Simulation summary

HfTi3N2 (space group Amm2)
functional: PBEsol
bulk modulus: 213 GPa

LiNi4O5 (space group I4/m)
functional: r²SCAN
bulk modulus: 187 GPa

Si₃AsTe₆ (space group No. 11)
functional: r²SCAN+rVV10
bulk modulus: 27 GPa

LiNiAsO4 (space group Pnma)
functional: r²SCAN
bulk modulus: 103 GPa

BeZnSi₂As₄ (space group No. 82)
functional: r²SCAN+rVV10
bulk modulus: 82 GPa

SrLa₂Al₂O₇ (space group No. 63)
functional: r²SCAN
bulk modulus: 177 GPa
measured: SrLa2Al2O7 (I4/mmm): bulk modulus 137 GPa

Hf2Se (space group P63/mmc)
functional: r²SCAN+rVV10
bulk modulus: 128 GPa

LaMg₂Cu₉ (space group No. 194)
functional: r²SCAN
bulk modulus: 106 GPa